formula & symmetry & method & result \\
\hline
Au5Ge2Te7 & C2 & r2SCAN+rVV10 & plasma frequency 2.29 eV; rms Fermi velocity 4.72 ×10⁵ m/s; resistivity times mean free path 47.0 ×10⁻¹⁶ Ω m²; lowest plasma frequency 1.94 eV; highest plasma frequency 2.55 eV; resistivity times mean free path along best axis 38.0 ×10⁻¹⁶ Ω m² \\
TiPH & P6̄m2 & r²SCAN & plasma frequency 1.01 eV; rms Fermi velocity 3.10 ×10⁵ m/s; resistivity times mean free path 188 ×10⁻¹⁶ Ω m²; lowest plasma frequency 0.65 eV; highest plasma frequency 1.15 eV; resistivity times mean free path along best axis 154 ×10⁻¹⁶ Ω m² \\
Ba3Ti2NbO9 & P-3m1 & r2SCAN+U & plasma frequency 1.99 eV; rms Fermi velocity 3.54 ×10⁵ m/s; resistivity times mean free path 44.6 ×10⁻¹⁶ Ω m²; lowest plasma frequency 0.80 eV; highest plasma frequency 2.37 eV; resistivity times mean free path along best axis 31.5 ×10⁻¹⁶ Ω m² \\
CaHgPb & P6₃/mmc & r²SCAN & plasma frequency 3.86 eV; rms Fermi velocity 7.16 ×10⁵ m/s; resistivity times mean free path 25.6 ×10⁻¹⁶ Ω m²; lowest plasma frequency 3.23 eV; highest plasma frequency 4.14 eV; resistivity times mean free path along best axis 23.1 ×10⁻¹⁶ Ω m² \\
Dy₃Rh₃Ga₈ & Immm & r²SCAN & plasma frequency 3.11 eV; rms Fermi velocity 3.51 ×10⁵ m/s; resistivity times mean free path 20.2 ×10⁻¹⁶ Ω m²; lowest plasma frequency 2.29 eV; highest plasma frequency 3.58 eV; resistivity times mean free path along best axis 16.1 ×10⁻¹⁶ Ω m² \\
La₂Pd₂SbP & P6̄m2 & r²SCAN & plasma frequency 1.51 eV; rms Fermi velocity 2.61 ×10⁵ m/s; resistivity times mean free path 76.5 ×10⁻¹⁶ Ω m²; lowest plasma frequency 0.53 eV; highest plasma frequency 1.81 eV; resistivity times mean free path along best axis 54.7 ×10⁻¹⁶ Ω m² \\
V-phase Sc₂AlSi₂ & - & r²SCAN & plasma frequency 3.31 eV; rms Fermi velocity 4.81 ×10⁵ m/s; resistivity times mean free path 22.4 ×10⁻¹⁶ Ω m²; lowest plasma frequency 3.28 eV; highest plasma frequency 3.39 eV; resistivity times mean free path along best axis 20.7 ×10⁻¹⁶ Ω m² \\
Ba₃Ag₅ & Cmcm & r²SCAN & plasma frequency 2.63 eV; rms Fermi velocity 4.45 ×10⁵ m/s; resistivity times mean free path 34.1 ×10⁻¹⁶ Ω m²; lowest plasma frequency 2.44 eV; highest plasma frequency 2.94 eV; resistivity times mean free path along best axis 28.5 ×10⁻¹⁶ Ω m² \\
Sc₄Bi₂PSe & P2/m & r²SCAN & plasma frequency 3.32 eV; rms Fermi velocity 5.03 ×10⁵ m/s; resistivity times mean free path 23.3 ×10⁻¹⁶ Ω m²; lowest plasma frequency 2.75 eV; highest plasma frequency 3.61 eV; resistivity times mean free path along best axis 20.5 ×10⁻¹⁶ Ω m² \\
CaYAu₆ & C2/m & r²SCAN & plasma frequency 5.66 eV; rms Fermi velocity 8.23 ×10⁵ m/s; resistivity times mean free path 13.3 ×10⁻¹⁶ Ω m²; lowest plasma frequency 5.29 eV; highest plasma frequency 5.88 eV; resistivity times mean free path along best axis 12.5 ×10⁻¹⁶ Ω m² \\
CuPtTaO₆ & P4₂nm & r2SCAN+U & plasma frequency 1.66 eV; rms Fermi velocity 2.13 ×10⁵ m/s; resistivity times mean free path 40.3 ×10⁻¹⁶ Ω m²; lowest plasma frequency 0.30 eV; highest plasma frequency 2.02 eV; resistivity times mean free path along best axis 27.3 ×10⁻¹⁶ Ω m² \\
Zr₂CoIr₂CuAl₂ & P4̄m2 & r²SCAN & plasma frequency 3.70 eV; rms Fermi velocity 4.12 ×10⁵ m/s; resistivity times mean free path 15.2 ×10⁻¹⁶ Ω m²; lowest plasma frequency 3.67 eV; highest plasma frequency 3.71 eV; resistivity times mean free path along best axis 15.1 ×10⁻¹⁶ Ω m² \\
SmZnSn & P6₃/mmc & r²SCAN & plasma frequency 2.21 eV; rms Fermi velocity 5.19 ×10⁵ m/s; resistivity times mean free path 54.7 ×10⁻¹⁶ Ω m²; lowest plasma frequency 1.55 eV; highest plasma frequency 2.48 eV; resistivity times mean free path along best axis 44.7 ×10⁻¹⁶ Ω m² \\
AcAmB₁₂ & P4/mmm & r²SCAN & plasma frequency 3.35 eV; rms Fermi velocity 7.08 ×10⁵ m/s; resistivity times mean free path 32.1 ×10⁻¹⁶ Ω m²; lowest plasma frequency 3.02 eV; highest plasma frequency 3.51 eV; resistivity times mean free path along best axis 29.6 ×10⁻¹⁶ Ω m² \\
Y₂Au₄Zn₃In & P4̄m2 & r²SCAN & plasma frequency 5.60 eV; rms Fermi velocity 7.08 ×10⁵ m/s; resistivity times mean free path 11.5 ×10⁻¹⁶ Ω m²; lowest plasma frequency 4.30 eV; highest plasma frequency 6.14 eV; resistivity times mean free path along best axis 9.63 ×10⁻¹⁶ Ω m² \\
Ti3Ir2Si3 & Cmcm & r²SCAN & plasma frequency 3.10 eV; rms Fermi velocity 3.01 ×10⁵ m/s; resistivity times mean free path 16.6 ×10⁻¹⁶ Ω m²; lowest plasma frequency 2.94 eV; highest plasma frequency 3.28 eV; resistivity times mean free path along best axis 14.4 ×10⁻¹⁶ Ω m² \\
YbNiB₄ & Pbam & r²SCAN & plasma frequency 2.01 eV; rms Fermi velocity 2.12 ×10⁵ m/s; resistivity times mean free path 28.9 ×10⁻¹⁶ Ω m²; lowest plasma frequency 1.58 eV; highest plasma frequency 2.67 eV; resistivity times mean free path along best axis 17.2 ×10⁻¹⁶ Ω m² \\
ScV₄Mn₅ & P4/mmm & r²SCAN & plasma frequency 4.05 eV; rms Fermi velocity 3.35 ×10⁵ m/s; resistivity times mean free path 13.4 ×10⁻¹⁶ Ω m²; lowest plasma frequency 2.19 eV; highest plasma frequency 4.71 eV; resistivity times mean free path along best axis 10.0 ×10⁻¹⁶ Ω m² \\
TiAuGa₂ & Cmcm & r²SCAN & plasma frequency 2.79 eV; rms Fermi velocity 4.51 ×10⁵ m/s; resistivity times mean free path 29.1 ×10⁻¹⁶ Ω m²; lowest plasma frequency 2.08 eV; highest plasma frequency 3.71 eV; resistivity times mean free path along best axis 16.2 ×10⁻¹⁶ Ω m² \\
VCrB2 & Amm2 & r²SCAN & plasma frequency 4.97 eV; rms Fermi velocity 3.74 ×10⁵ m/s; resistivity times mean free path 8.27 ×10⁻¹⁶ Ω m²; lowest plasma frequency 4.24 eV; highest plasma frequency 5.34 eV; resistivity times mean free path along best axis 7.24 ×10⁻¹⁶ Ω m² \\
Sc₂RuZn & Fm3̄m & r²SCAN & plasma frequency 4.61 eV; rms Fermi velocity 5.35 ×10⁵ m/s; resistivity times mean free path 12.9 ×10⁻¹⁶ Ω m² \\
Zr₂MnPd₉ & P4/mmm & r²SCAN & plasma frequency 3.76 eV; rms Fermi velocity 5.80 ×10⁵ m/s; resistivity times mean free path 22.5 ×10⁻¹⁶ Ω m²; lowest plasma frequency 2.70 eV; highest plasma frequency 4.19 eV; resistivity times mean free path along best axis 18.4 ×10⁻¹⁶ Ω m² \\
Pd₃Au₄Zn₂ & Immm & r²SCAN & plasma frequency 6.52 eV; rms Fermi velocity 9.40 ×10⁵ m/s; resistivity times mean free path 11.3 ×10⁻¹⁶ Ω m²; lowest plasma frequency 6.05 eV; highest plasma frequency 7.07 eV; resistivity times mean free path along best axis 9.28 ×10⁻¹⁶ Ω m² \\
Sc₂NiPd & P4/mmm & r²SCAN & plasma frequency 6.51 eV; rms Fermi velocity 6.57 ×10⁵ m/s; resistivity times mean free path 7.72 ×10⁻¹⁶ Ω m²; lowest plasma frequency 6.48 eV; highest plasma frequency 6.52 eV; resistivity times mean free path along best axis 7.69 ×10⁻¹⁶ Ω m² \\
SrZnSi & P6̄m2 & r²SCAN & plasma frequency 2.81 eV; rms Fermi velocity 4.43 ×10⁵ m/s; resistivity times mean free path 31.9 ×10⁻¹⁶ Ω m²; lowest plasma frequency 1.89 eV; highest plasma frequency 3.17 eV; resistivity times mean free path along best axis 26.8 ×10⁻¹⁶ Ω m² \\
NbRhPt4 & Cmmm & r²SCAN & plasma frequency 4.60 eV; rms Fermi velocity 3.85 ×10⁵ m/s; resistivity times mean free path 10.2 ×10⁻¹⁶ Ω m²; lowest plasma frequency 3.58 eV; highest plasma frequency 5.04 eV; resistivity times mean free path along best axis 8.61 ×10⁻¹⁶ Ω m² \\
LaMgZn₂Si₂ & P3̄m1 & r²SCAN & plasma frequency 5.09 eV; rms Fermi velocity 8.10 ×10⁵ m/s; resistivity times mean free path 16.1 ×10⁻¹⁶ Ω m²; lowest plasma frequency 3.46 eV; highest plasma frequency 5.73 eV; resistivity times mean free path along best axis 12.9 ×10⁻¹⁶ Ω m² \\
TaV₆Ru₅ & Immm & r²SCAN & plasma frequency 4.14 eV; rms Fermi velocity 3.16 ×10⁵ m/s; resistivity times mean free path 10.1 ×10⁻¹⁶ Ω m²; lowest plasma frequency 4.01 eV; highest plasma frequency 4.34 eV; resistivity times mean free path along best axis 9.16 ×10⁻¹⁶ Ω m² \\
Ni₃PtSi₂ & P4mm & r²SCAN & plasma frequency 3.55 eV; rms Fermi velocity 5.94 ×10⁵ m/s; resistivity times mean free path 25.2 ×10⁻¹⁶ Ω m²; lowest plasma frequency 3.14 eV; highest plasma frequency 3.74 eV; resistivity times mean free path along best axis 22.6 ×10⁻¹⁶ Ω m² \\
Y₂Os₂Ge₂B & C2/m & r²SCAN & plasma frequency 2.77 eV; rms Fermi velocity 3.91 ×10⁵ m/s; resistivity times mean free path 27.6 ×10⁻¹⁶ Ω m²; lowest plasma frequency 1.90 eV; highest plasma frequency 3.34 eV; resistivity times mean free path along best axis 20.4 ×10⁻¹⁶ Ω m² \\
TiMo₄ & R3̄m & r²SCAN & plasma frequency 5.69 eV; rms Fermi velocity 6.52 ×10⁵ m/s; resistivity times mean free path 10.6 ×10⁻¹⁶ Ω m²; lowest plasma frequency 4.75 eV; highest plasma frequency 6.10 eV; resistivity times mean free path along best axis 9.36 ×10⁻¹⁶ Ω m² \\
BaCu₂Ga & Pmmn & r²SCAN & plasma frequency 4.27 eV; rms Fermi velocity 5.77 ×10⁵ m/s; resistivity times mean free path 16.7 ×10⁻¹⁶ Ω m²; lowest plasma frequency 2.27 eV; highest plasma frequency 5.17 eV; resistivity times mean free path along best axis 12.3 ×10⁻¹⁶ Ω m² \\